Computed values

a-InGaZnO (In:Ga:Zn = 3:1:2), O atom (neighbours Ga at 2.00 Å (which has 4 O), Ga at 2.07 Å (5 O), Zn at 2.14 Å (4 O), In at 2.16 Å (5 O); 2.42 Å from the defect) at an O vacancy holding one H (charge +1; as H on metal; the missing O was bonded to 3 In and 1 Ga; nearest metals Ga at 1.9 Å, In at 2.2 Å, In at 2.3 Å, In at 2.7 Å and Zn at 3.0 Å)
functional: LAK on r2SCAN geometries
remark: such values missed their lab check; a learned potential made the glass
¹⁷O quadrupole coupling constant (C_Q): 3.56 MHz
quadrupole asymmetry parameter η: 0.77

aluminum solute at the Σ5 (310)[001] coincidence-site-lattice symmetric tilt boundary in bcc tungsten, one solute per 0.79 nm² of boundary area
functional: RPBE
remark: only its sign in r2SCAN was checked against measurements
Rice-Wang change in work of separation per solute atom, solute at its most stable site on either fracture surface (negative if embrittling): -1.48 eV

monoclinic hafnium oxide, (Ba_{Hf}–F_{O}) defect complex, O sublattice position coordinated by 3 Hf atoms, mean separation 2.08 Å, total spin magnetization 1 μB (charge state 0), 0 μB (charge state -1)
functional: HSE06
remark: one charge is never the lowest (negative U); such barriers missed their lab check, and real ones can be far lower
classical electron trapping barrier from configuration-coordinate potential energy curves, defect charge 0 before capture: 1.02 eV
Marcus electron-capture barrier, q = 0: 1.54 eV

amorphous In-Ga-Zn oxide (In:Ga:Zn = 5:1:6), In atom (bonded to 6 O at 2.12 to 2.32 Å), defect-free, quenched sample 7
functional: LAK on r2SCAN geometries
remark: such values missed their lab check, which had only other elements; a learned potential made the glass
¹¹⁵In quadrupole coupling C_Q (eQV_zz/h): 223 MHz

gallium nitride, (Ca_{Ga}–H_{i}) defect complex, charge 0, atom: Ca with 4 N at 2.22 to 2.28 Å, part of the defect
functional: r2SCAN ΔSCF
remark: such values missed their lab check, which had only other elements
Ca 2p BE shift referenced to the calcium-on-gallium defect with charge -1: 1.09 eV
Ca 2p initial-state CLS vs. Ca_Ga (q = -1): 1.08 eV
final-state relaxation contribution to the Ca 2p BE shift (reference: Ca on the Ga sublattice at charge -1): 0.01 eV

Ru(dmpd)2 adsorbed on Ru(10-15) precovered with 5.9 NH per nm², 1.69 nm² cell, dmpd: 2,4-dimethylpentadienyl
functional: rev-vdW-DF2
remark: this method missed its lab check on clean surfaces; the layer rearranges into a higher form than its reference, and a lower one may exist; the search may have missed a lower arrangement of the layer
adsorption energy, with more negative values meaning stronger binding: -1.74 eV

amorphous In-Ga-Zn oxide (In:Ga:Zn = 1:4:1), Ga atom (bonded to 4 O; 3.03 Å from the defect) at an O vacancy (charge +2; the missing O was bonded to 2 Ga and 1 Zn; nearest metals Ga at 2.1 Å, Ga at 2.4 Å, Ga at 2.8 Å, Ga at 3.0 Å and Zn at 3.2 Å)
functional: r2SCAN
remark: not checked against measurements; a learned potential made the glass; without the cell's charged background, about 0.2 eV higher per unit of positive charge; with the core hole its sign may differ
initial-state chemical shift of the Ga 1s binding energy from its mean in the defect-free film: -0.07 eV
initial-state chemical shift of the Ga 1s XPS binding energy from the same atom's defect-free value: 0.07 eV

H-terminated (111) face of diamond, one H on every top C atom, ordered monolayer of the alkyne C20H38 (C-H* + R-C≡CH → C-CH=CHR*, R = octadecyl), molecular coverage 5.21 nm⁻², 2 per periodic cell
functional: BEEF-vdW on rev-vdW-DF2 geometries
remark: this kind of calculation missed its lab check; such changes were mostly too negative
ΔΦ (vacuum level shift, no band bending): -0.37 eV

sapphire (alumina), (Ga_{Al}–Ge_{Al}) defect complex, charge 0, spin 1/2, about C3 symmetry, nucleus: O with 4 Al at 1.84 to 1.99 Å, 4.19 Å from the atom with the most spin, mean of 3 alike
functional: HSE06
remark: this charge is never the stable one
p-orbital spin population in the atom's PAW sphere: 0.003 electrons

third transition state in the aqueous cleavage of the Si-H bond of Si(SiH3)F2-H (a cluster model of silicon) by NH2O⁻, 3 further explicit waters, etchant at 1 mol/L, associative path; at this point: Si-H breaks and H transfer
functional: B3LYP-D4/C-PCM
internuclear distance of the scissile Si–H bond to the leaving group: 1.825 Å
abs(ν_imag): 916 1/cm

the fifth transition state in the aqueous cleavage of the Ta-O bond of TaO(OH)2-OTaO(OH)2 (a cluster model of Ta2O5) by HF2⁻, 3 further explicit waters, etchant at 1 mol/L, a path on which the metal first binds the new group; at this point: Ta-O breaks
functional: ωB97M-V/SMD//B3LYP-D4
Wiberg bond index of the Ta–O bond to the leaving group: 0.03
net atomic charge of the tantalum centre from intrinsic atomic orbitals: 1.99 e
intrinsic atomic orbital (IAO) charge of the departing oxygen: -0.83 e

short-circuited HfN(111)/Hf0.5Zr0.5O2(001)/HfN(111) capacitor with a polar Pca2_1 film and N-terminated electrodes, 8-cation-layer ordered-alloy film, NaCl-type HfN coherently strained to it, single domain, atomically abrupt interfaces, cubic fluorite as the polarization reference
functional: TASK on r2SCAN+rVV10 geometries
remark: not checked against measurements; the electrode is strained by up to 5.3%; an electrode reconstructed; sensitive to spin
out-of-plane electric field E_z inside the film (negative if antiparallel to P): -5.2 MV/cm

Mo_i in amorphous GeS2, averaged over the lowest-energy site in each cell
functional: DD-PBE0 on r2SCAN geometries
remark: not checked against measurements; a learned potential made the glass; the guest binds to a flaw of the glass in some cells; this method may prefer other sites; inside a band
transition level (3+/4+) above E_v: -0.62 eV

cubic indium oxide, Ir_{In}, charge +2, spin 1, on the In site with 6 O at a mean 2.18 Å, about Ci symmetry, nucleus: In with 6 O at 2.10 to 2.37 Å, 3.37 Å from the atom with the most spin, mean of 2 alike
functional: DD-PBE0 on HSE06 geometries
quadrupolar coupling constant C_Q of ¹¹⁵In: -170 MHz
Voronoi spin population of the atom: 0.009 electrons

amorphous InZnO_x (In/Zn = 1/1), Zn atom (bonded to 4 O at 1.93 to 2.00 Å), melt-quench model no. 6, without defects
functional: LAK on r2SCAN geometries
remark: such values missed their lab check; a learned potential made the glass
electric quadrupole interaction constant C_Q(⁶⁷Zn): 21.2 MHz

β-Ga2O3 in C2/m, Be on Ga's site next to Ca on Ga's site, in its lowest form at each charge
functional: r2SCAN
remark: the pair may not be bound; its two charges lie on unlike sites or axes; not checked against measurements
double acceptor level (2-/-) above E_v: 1.06 eV
pressure dependence of the (-1/-2) level above E_V, d(E_T − E_V)/dP: 10 meV/GPa
∂(E_CBM − ε(-1/-2))/∂P: 35 meV/GPa

CHC-covered Ir(100), lateral cell area: 1.19 nm²
functional: rev-vdW-DF2
work function of the adsorbate-covered surface at 6.7 per nm²: 3.80 eV
average net Bader charge on each adsorbate at 6.7 nm^-2: -0.45 e
work function of the adsorbate-covered surface at 7.6 per nm²: 3.60 eV
average net Bader charge on each adsorbate at 7.6 nm^-2: -0.45 e
work function of the adsorbate-covered surface at 8.4 per nm²: 3.64 eV
average net Bader charge on each adsorbate at 8.4 nm^-2: -0.44 e

CH3CH2CH2* → CH3CHCH2* + H* on the Al-terminated D0₂₃ ZrAl3(110) surface
functional: harmonic transition-state theory on optB88-vdW//rev-vdW-DF2
remark: the same calculation in rev-vdW-DF2 missed its lab check on barriers
log10 k_fwd (s⁻¹) at 200 °C: 2.7
log10 k_fwd (s⁻¹) at 300 °C: 4.4
log10 k_fwd (s⁻¹) at 400 °C: 5.7
base-10 logarithm of the per-site reverse rate constant in s⁻¹ at 300 °C and unit coverages: 4.7

F_O in amorphous In-Ga-Zn-O (In:Ga:Zn = 2:1:2), O site originally coordinated by two Zn (2.00, 2.10 Å) and two In (2.15, 2.18 Å), Fermi level at the CBM, relative to ½F2 and ½O2
functional: DD-PBE0
remark: a learned potential made the glass; not checked against measurements; one site in one model; includes a lasting rearrangement of the glass
formation energy in charge state -1: 1.39 eV

a-InGaZnO (In:Ga:Zn = 1:3:6), O atom (neighbours Zn at 1.97 Å (which has 4 O), Ga at 2.02 Å (5 O), Zn at 2.10 Å (5 O), In at 2.16 Å (6 O)), melt-quench model no. 5, without defects
functional: r2SCAN
remark: not checked against measurements; a learned potential made the glass
initial-state chemical shift of the O 1s binding energy from its mean in the defect-free film: -0.34 eV

interstitial O in amorphous InGaZnO4 (cooled at 270 K/ps), charge -2, as an oxide ion, with O bonded to Ga at 2.03 Å, Zn at 2.04 Å, In at 2.12 Å, In at 2.14 Å
functional: r2SCAN
remark: a learned potential made the glass
highest harmonic wavenumber of the defect with the host atoms frozen: 566 1/cm
net Bader charge of that oxygen atom: -1.30 e

Ruddlesden-Popper Sr4Ti3O10 with 2 Sn for Ti in 2 formula units, lowest arrangement found, stress-free, space group P21/c, the ideal Ruddlesden-Popper cell's axes a ≤ b, single domain at 0 K and fixed strain
functional: LDA
remark: the same calculation in r2SCAN+rVV10 missed its lab check; the Ruddlesden-Popper cell can't hold tilts that may lower it; functionals give different space groups
smallest eigenvalue of the static dielectric tensor: 20.8
intermediate principal component of the diagonalized static dielectric tensor: 93.5
max. principal static k-value: 100

HfO2/SiO2/Si(001), O atom (bonded to 2 Si at 1.65 to 1.66 Å with an angle of 145°; 1.7 Å from the defect's centre; 0.1 Å into the Si from the Si/SiO2 interface at the channel's upper face) at a Si dangling bond (backed by two Si and one O) (charge 0; spin moment 1 μB; 0.6 Å into the Si from the Si/SiO2 interface at the channel's upper face) in a stack
functional: PBEsol ΔSCF on HSE06 geometries
remark: atoms' shifts narrowly missed their lab check; one small model of the interface; the mean of any spin-split line; includes this model's interface dipole
O 1s XPS chemical shift from the mean line inside the amorphous SiO2 on the top face of the channel in the defect-free stack: -1.11 eV

C on O's site with added H near the interface of amorphous HfO2 on amorphous InGaZnO4, 6.7 Å into the amorphous InGaZnO4 from interface 1
functional: TASK
remark: one site in one model; a metastable level in HSE06; the glass itself may hold the carrier; the passivant doesn't stay bonded at the defect; includes a wider rearrangement of the stack; an unsure charge correction; its depth differs with its charge; the same calculation in HSE06 missed its lab check
Fermi level above the amorphous InGaZnO4 VBM at which charge states +4 and +3 have equal formation energy: 0.48 eV
Fermi level above the amorphous InGaZnO4 VBM at which charge states +3 and +2 have equal formation energy: 1.84 eV